Computed values

m-hafnium(IV) oxide, Cu–Lu complex (Cu_i–Lu_Hf), charge +1, spin 1/2, about C1 symmetry, nucleus: Lu with 7 O at 2.14 to 2.32 Å, part of the defect, 2.99 Å from the atom with the most spin by r2SCAN on HSE06 geometries (remark: the isotropic part lacks core polarization) => ¹⁷⁵Lu isotropic hyperfine parameter a -9.34 MHz, anisotropic ¹⁷⁵Lu hyperfine constant b (A∥ = a + 2b) 0.42 MHz